Calculated properties

[RPBE ΔSCF on r²SCAN+rVV10 geometries] uncovered (110) face of molybdenum, surface Mo atom (bonded to 10 Mo, and to Mo of the adsorbate; level with the adsorbate-free surface's top heavy atom) beside reacted Mo(NtBu)2(NMe2)2 (split into C10H24MoN3 (on Mo) and C2H6N (on Mo)), adsorbed at a surface density of 0.65 × 10¹⁴ per cm² (remark: its lab check passed, but had no case like this; other products may be lower): Mo 3d5/2 binding energy (referenced to the Fermi level, calibrated to one measured line) = 227.71 eV, Mo 3d5/2 core-level shift with respect to the substrate line = -0.19 eV